According to DFT-PBEsol, TiRu2Ag (space group Fm-3m) has a DOS within ~0.2 eV of EF of 1.030 states/eV per atom and an avg. Fermi velocity vF of 3.112 10⁵ m/s.
At the BLYP level, WB2 (space group P6/mmm) (same cell size and shape as MgB2) shows a minimum optical phonon frequency ω_min at the Γ point (imaginary modes negative) of -33.93 1/cm.
According to DFT (LDA), InB5N5Sb (space group P3m1) has a DOS within ~0.4 eV of EF of 0.194 states/eV per atom.
According to PBE+D3(BJ), ordered Hf0.75Zr0.25Se2 (space group C2/m) (ordered, space group C2/m) has a mean atomic volume of 24.3 Å³/atom.
According to PET-OMat-S (machine-learned potential), Ag3AuCl4 (space group I4/mmm) has a K0 of 37 GPa.
According to PET-OMat-S (machine-learned potential), WBC (space group P-6m2) has a minimum optical phonon frequency ω_min at the Γ point (imaginary modes negative) of -252.3 1/cm.
At the PET-OMat-S (machine-learned potential) level, ScCuZn (space group Cmcm) shows a shear modulus (VRH average) of 37.70 GPa, a Young's modulus (Voigt–Reuss–Hill average) of 99.11 GPa, a ν_VRH of 0.315, a polycrystalline longitudinal elastic wave velocity vl of 4.871 km s⁻¹, a vt (polycrystal) of 2.534 km s⁻¹ and an elastic Debye temperature θD of 332.3 K.
At the PET-MAD-S 1.6 (machine-learned potential) level, AlW3 (space group Fm-3m) shows an E_form of 0.14 eV/atom.